r2SCAN meta-GGA gives Sr2CaIrO6 (P21/c) a total magnetic moment per atom of 0.00 Bohr magnetons per atom.

HSE06 hybrid DFT gives BiRuO₃(SeO₄) (P3̄) a calculated minimum direct energy gap of 2.05 eV and a calculated energy gap including spin-orbit interaction of 2.00 eV.